Calculated properties

interstitially incorporated Ru in amorphous In₂O₃, charge state -1, averaged over the lowest-energy site in each cell by r2SCAN (remark: this method missed its lab check; a learned potential made the glass; charge or spin leaves the guest in some cells) → separation of the ruthenium atom from its closest neighbor 2.05 Å
interstitially incorporated Ru in amorphous Si₃N₄, charge state -1, averaged over the lowest-energy site in each cell by r2SCAN (remark: this method missed its lab check; a learned potential made the glass; the guest binds to a flaw of the glass in some cells) → separation of the ruthenium atom from its closest neighbor 2.12 Å
interstitially incorporated Ru in amorphous TiO₂, charge state +3, averaged over the lowest-energy site in each cell by r2SCAN (remark: this method missed its lab check; a learned potential made the glass) → separation of the ruthenium atom from its closest neighbor 1.96 Å
interstitial Ru atom in Si-rich hydrogenated amorphous silicon nitride (a-SiN:H) containing 13 at.% H, charge state +1, averaged over the lowest-energy site in each cell by r2SCAN (remark: this method missed its lab check; the glass is a bond-switching model) → separation of the ruthenium atom from its closest neighbor 1.66 Å
one Ru interstitial in phosphorus-doped silica glass with one P per eight Si, charge state +1, averaged over the lowest-energy site in each cell by r2SCAN (remark: this method missed its lab check; the glass is a bond-switching model) → separation of the ruthenium atom from its closest neighbor 2.16 Å
additional Ru atom in organosilicate glass (SiCOH) containing one CH3 group for every three Si, charge state +1, averaged over the lowest-energy site in each cell by r2SCAN (remark: this method missed its lab check; the glass is a bond-switching model) → separation of the ruthenium atom from its closest neighbor 2.19 Å
interstitially incorporated Ru in amorphous HfSiO₄, charge state +1, averaged over the lowest-energy site in each cell by r2SCAN (remark: this method missed its lab check; a learned potential made the glass) → separation of the ruthenium atom from its closest neighbor 2.07 Å
single added Ru atom in borophosphosilicate glass of composition B:P:Si = 3:2:14, charge state +3, averaged over the lowest-energy site in each cell by r2SCAN (remark: this method missed its lab check; the glass is a bond-switching model) → separation of the ruthenium atom from its closest neighbor 1.85 Å
interstitially incorporated Ru in amorphous Ta₃N₅, charge state +3, averaged over the lowest-energy site in each cell by r2SCAN (remark: this method missed its lab check; a learned potential made the glass) → separation of the ruthenium atom from its closest neighbor 1.96 Å
interstitially incorporated Ru in amorphous ZrO₂, charge state +3, averaged over the lowest-energy site in each cell by r2SCAN (remark: this method missed its lab check; a learned potential made the glass) → separation of the ruthenium atom from its closest neighbor 1.98 Å
interstitially incorporated Ru in amorphous LaAlO₃, charge state +3, averaged over the lowest-energy site in each cell by r2SCAN (remark: this method missed its lab check; a learned potential made the glass) → separation of the ruthenium atom from its closest neighbor 1.94 Å
an extra Ru atom in amorphous silicon oxycarbide with 9% C and no H, charge +2, mean over cells' lowest sites by r2SCAN (remark: this method missed its lab check; the glass is a bond-switching model) → separation of the ruthenium atom from its closest neighbor 1.98 Å
one Ru interstitial in organosilicate glass (SiCOH) with one CH3 per Si, charge state +2, averaged over the lowest-energy site in each cell by r2SCAN (remark: this method missed its lab check; the glass is a bond-switching model) → separation of the ruthenium atom from its closest neighbor 1.97 Å
interstitially incorporated Ru in amorphous Nb₂O₅, charge state +4, averaged over the lowest-energy site in each cell by r2SCAN (remark: this method missed its lab check; a learned potential made the glass) → separation of the ruthenium atom from its closest neighbor 1.92 Å
interstitially incorporated Ru in amorphous Hf₂Si₂O₅N₂, charge state +4, averaged over the lowest-energy site in each cell by r2SCAN (remark: this method missed its lab check; a learned potential made the glass) → separation of the ruthenium atom from its closest neighbor 1.84 Å
Mo (space group Im-3m), Ru on Mo's site at the 1/2⟨111⟩ edge dislocation, Burgers vector 1/2⟨111⟩, line along ⟨112⟩, glide plane (110), one defect per 7.7 Å of line by PBEsol → distance between Ru and its closest neighboring atom at the core 2.45 Å, Löwdin Q(Ru), core site 0.12 e, distance of the lowest-energy site from the dislocation core centre 0.7 Å, excess Voronoi volume of its most stable site in the clean dislocation core -3.3 %